{"compound": "BeTiN2", "space_group": "Pna21", "system": "partner: Ag(111), face: (1 0 0)", "method": "r2SCAN+rVV10", "adhesion energy per unit area on Ag(111) calculated with r2SCAN+rVV10 [J m-2]": 1.40}
{"compound": "rhombohedral Cs2O(0001)/cubic BeSe(110)", "method": "r2SCAN+rVV10", "W_sep [J m-2]": 0.273, "shortest nearest-neighbor distance across the interface [angstrom]": 3.80, "interfacial dipole energy [eV]": -1.66}
{"compound": "cubic ZnS(110)/tetragonal CuAlS2(110)", "method": "r2SCAN+rVV10", "W_sep [J m-2]": 1.42, "shortest nearest-neighbor distance across the interface [angstrom]": 2.26, "interfacial dipole energy [eV]": -0.293}
{"compound": "TiNiAl", "space_group": "Cmcm, no. 63", "method": "r2SCAN", "formation energy [eV/atom]": -0.55}